Crystal; Symmetry; Method; Result
Ba3SrGe2O8; P-3m1; HSE06; "theoretical min. direct gap 5.82 eV; theoretical fundamental gap including spin–orbit effects 5.80 eV"
rhombohedral CsNpGe₂Br₈; R3̄; r2SCAN+rVV10 shifted to the HSE06 gap; "photon energy at which the direct absorption coefficient reaches 1 μm⁻¹ 3.30 eV; theoretical absorption onset energy minus bandgap 0.27 eV; photon energy at which the direct absorption coefficient reaches 10 μm⁻¹ 4.77 eV; α_dir(589 nm) 0.00 per μm; theoretical maximum power conversion efficiency of a 0.5 μm thick solar cell from direct absorption 2.2 %"
CoTcF6; R-3; r2SCAN+U; "energy above hull (E_hull) 0.0 meV per atom; calculated density 4.29 g/cc"
monoclinic NaAg₂SnCl₈; P2/m; r2SCAN+rVV10; largest sphere-integrated spin magnetisation 0.21 μ_B